[PBEsol] Ba2CdP2 (space group Cmc2_1, no. 36), (100) facet, 6.7 Å film: ionization potential = 3.43 eV
[TASK] TaVMo2O11 (space group R3m, no. 160), 2D form, 2 layers (remark: doubtful): ionization potential = 9.29 eV
[MGGAC] Pb3SnS2Se2 (space group P4/mmm, no. 123), (110) facet, 14.9 Å film: ionization potential = 4.17 eV
[PBEsol] ordered Hf0.5Zr0.5SnS4, (100)-oriented film, about 12 Å thick: ionization potential = 5.98 eV